Simulation summary

Formula & Symmetry & System & Theory & Remark & Result & experimental value \\
\hline
SnPb2S3 & P-3m1 & - & MACE-MPA-0 (machine-learned potential) & - & bulk elastic modulus 51 GPa & - \\
NpSb (neptunium monoantimonide) & P4/mmm & - & WC & - & electronic density of states near the Fermi level (within about 0.2 eV) 3.030 states/eV per atom; mean Fermi velocity ⟨vF⟩ 1.231 10⁵ m/s; spin polarization around the Fermi energy 84.69 %; maximum site-projected spin moment 3.916 μB & NpSb (NaCl type, Fm-3m): ordered moment = 2.5 μB (for Np) \\
Ag2GeS3 & Cmc21 & +2.4% biaxial strain in the (100) plane & DFT (PBEsol) & doubtful: the gap is so narrow that the bands may be inverted & directionally averaged hole effective mass (harmonic mean) 1.045 m0 & - \\
CdTe & P-3m1 & - & rev-vdW-DF2 & - & directionally averaged hole effective mass (harmonic mean) 0.595 m0; VRH shear modulus G 7.95 GPa; Hill Young's modulus EH 21.11 GPa; C11 47.55 GPa; C12 20.30 GPa & CdTe (F-43m): shear modulus = 14.2 GPa, Young's modulus = 35.9 GPa (ceramic, 298 K, hot pressed); CdTe (zincblende, F-43m): hole mass = 0.63 m_e (300 K) \\